DFT results

Crystal & Case & Theory & Remark & Harmonic O-H stretch wavenumber [cm-1] & O-H bond length [Å] & Bader charge of H [e] \\
\hline
H interstitial in amorphous InGaZnO$_{4}$ & charge state +1, hydroxyl group, bonds O–Zn 1.91 Å, O–Ga 2.13 Å, O–In 2.31 Å, nearest H···O contact 2.01 Å & r2SCAN & a learned potential made the glass; this method's wavenumbers just missed their lab check & 3467 & 0.979 & 0.58 \\